First-principles data

PBEsol predicts that a neutral Vac_Cu center in trigonal YCuZnP2 (space group P3m1) (30-atom cell) has a mean radial displacement of the defect's first coordination shell (positive outward) of 0.026 Å and a largest displacement of a host atom of 0.066 Å. PBE predicts that a neutral Vac_Si center in zinc-blende Si0.5Ge0.5 (54-atom cell) has a mean radial displacement of the defect's first coordination shell (positive outward) of -0.161 Å and a largest displacement of a host atom of 0.161 Å.